DFT results

crystal; symmetry; system; functional; result
L12 Pd3Sn; -; biaxial ε∥ = +2%, (110) plane; DFT (LDA); theoretical band-gap energy 0.00 eV
Na5CuSbAs; R3m, No. 160; -; DFT (r2SCAN); mh* (harmonic average over directions) 0.517 m_e
LuCuO2; P63/mmc, No. 194; -; DFT-PBEsol; E_form -2.38 eV per atom
SrPdF6; Fm-3m, No. 225; -; DFT-PBEsol; Poisson's ratio (Hill) 0.342